r²SCAN run on W2MoCr in No. 225 finished: crystal density = 14.48 g/cc, mean NN distance = 2.678 Å, lattice constant a = 6.184 Å, average of the 8 shortest interatomic distances from the W site = 2.678 Å
PBEsol run on SrCaMgPBi in No. 36 finished: atomic volume = 28.4 Å3/atom
HSE06 run on Sn2Ge3C5Si2 in P1 finished: calculated VBM–CBM gap = 0.78 eV
rVV10 run on CoRh3O8 in No. 166 (remark: doubtful) finished: C44 = 6.27 GPa, largest normal-mode wavenumber at the simulation cell's Brillouin-zone center = 523.1 cm^-1, Poisson's ratio from the Hill-averaged bulk and shear moduli = 0.319
optB86b-vdW run on Ti2NbV2Fe in No. 12, under biaxial strain of -4.5% in the (100) plane finished: near-Fermi-level density of states (DOS, window half-width ≈ 0.2 eV) = 0.919 states/eV per atom
HSE06 run on θ-Al2O3 finished: calculated VBM–CBM gap = 6.57 eV [expt.: band gap 7.4 eV (θ)]
optPBE-vdW run on Sn7Si5C2 in No. 160 finished: calculated VBM–CBM gap = 0.00 eV
r²SCAN run on Ta2Nb2CN in No. 156, (11-20) in-plane biaxial strain of +2%, no out-of-plane cell relaxation finished: mean NN distance = 2.193 Å, distance from carbon to the closest atom in its first coordination shell = 2.197 Å, longest C–X distance (X = first-shell neighbor) = 2.233 Å
HSE06 run on Li2Cd2PAs in No. 160, constrained to the Li2Cd2PSb lattice finished: calculated VBM–CBM gap = 0.62 eV
r2SCAN+D3(BJ) run on Sn2S3Se in No. 12 finished: average of the 6 shortest interatomic distances from the Sn site = 2.604 Å
r2SCAN+D3(BJ) run on AsSeCl in P3m1, at 4 GPa finished: frequency of the lowest Γ-point optical mode (negative values denote imaginary frequencies) = 113.2 cm^-1
PBEsol run on FeAsF6 in No. 148 (remark: not the ground state) finished: incompressibility = 17 GPa